crystal & space group & method & N(E$_F$) [per eV per atom] \\
\hline
Sr$_3$Au$_4$Zn$_2$In$_2$ & P-3m1 & r²SCAN & 0.48 \\
SrMg$_6$Zn$_2$ & P4/mmm & r²SCAN & 0.45 \\